Crystal; System; Theory; Remark; NQCC C_Q for Ga-71 [MHz]
amorphous InGaZnO4 (cooled at 270 K/ps); Ga atom (bonded to 4 O at 1.82 to 1.87 Å), defect-free, quenched sample 2; LAK on r²SCAN geometries; "such values missed their lab check; a learned potential made the glass"; 9.4
amorphous Ga2O3; "Ga atom (bonded to 5 O; to 4 O without the defect; 3.91 Å from the defect) at an O vacancy (charge 0; the missing O was bonded to 3 Ga; nearest metals Ga at 1.7 Å, Ga at 1.9 Å, Ga at 3.1 Å, Ga at 3.2 Å and Ga at 3.7 Å)"; LAK on r²SCAN geometries; "such values missed their lab check; a learned potential made the glass; includes a lasting rearrangement of the glass"; 13.1
non-crystalline In–Ga–Zn oxide with [In]:[Ga]:[Zn] = 1:3:2; "Ga atom (bonded to 5 O; 2.42 Å from the defect) at an O vacancy holding two H (charge +2; as one H on metal and a hydroxyl; the missing O was bonded to 1 In, 1 Ga and 2 Zn; nearest metals Ga at 1.7 Å, Zn at 2.1 Å, Zn at 2.3 Å, In at 2.8 Å and Ga at 3.5 Å)"; HSE06 on r²SCAN geometries; "such values missed their lab check; a learned potential made the glass; the sign means little, as η is near 1"; -7.3